r2SCAN+rVV10 gives cesium tin fluoride (CsSnF3) in Cc, monoclinic a ρ of 4.85 g cm⁻³ and an E_coh per atom of 4.10 eV/atom.